Computed values

| crystal | symmetry | system | method | remark | volume [Å³/atom] |
|---|---|---|---|---|---|
| rhombohedral SbScSe₂Te | No. 160 | - | PBE+D3(BJ) | - | 26 |
| tetragonal ZrTiN₂ | No. 123 | uniaxial strain ε = +3% along [001] | r²SCAN | - | 11 |
| rhombohedral Si₅C₄Ge | No. 160 | at a pressure of 5 GPa | GGA-PBE | doubtful: the cell's symmetry or starting geometry may have kept it from a lower structure | 12 |
| cubic Ba₃WSe₆ | No. 225 | - | vdW-DF | - | 35 |